{"formula": "4H-SiC", "case": "substitutional Pb on the C site, 4H, C(h) site, neutral defects at 1×10²⁰ cm⁻³, directionally averaged", "xc": "PBEsol (partly with r²SCAN force constants) + T-matrix and Boltzmann transport", "remark": "the same calculation in r2SCAN missed its lab check; from a small supercell, whose images affect the defect strongly", "thermal conductivity (lattice part, 200 K) [W m-1 K-1]": 148, "thermal conductivity (lattice part, 400 K) [W m-1 K-1]": 97.2, "thermal conductivity (lattice part, 600 K) [W m-1 K-1]": 74.1}